First-principles data

According to DFT-r2SCAN, an O atom (bonded to 1 In and 3 Zn; 3.54 Å from the defect) at interstitial H (charge +1; as a hydroxyl; nearest metals Zn at 2.5 Å, Zn at 2.5 Å, In at 2.7 Å, Ga at 3.0 Å and Ga at 3.0 Å) in melt-quenched amorphous InGaZnO4 (quench rate 270 K/ps) (remark: not checked against measurements; a learned potential made the glass; without the cell's charged background, about 0.2 eV higher per unit of positive charge; with the core hole its sign may differ) has an O 1s BE shift (initial state only) vs. mean O BE of the defect-free film of 0.39 eV and a change in the atom's initial-state O 1s binding energy on introducing the defect of 0.26 eV.